## monoclinic Cd2ZnSSe2 in Cm, No. 8, (010) surface, 6.3 Å film
PBE results
EA: 4.1 eV

## monoclinic GeSi5 in P21/m, No. 11
PBEsol results
computed band-gap energy: 0.4 eV